Computed values

SiI4 on freestanding 1L-MoS2, 0.72 intact molecules per nm²
functional: r²SCAN+rVV10
shortest nonbonded distance from I of the adsorbed species to S of the substrate surface: 3.73 Å
maximum change in I–Si bond length upon adsorption: -0.002 Å